| Formula | Symmetry | Functional | Magnetic moment per atom [μB per atom] |
|---|---|---|---|
| MnFeCoPt | F-43m | r²SCAN | 2.42 |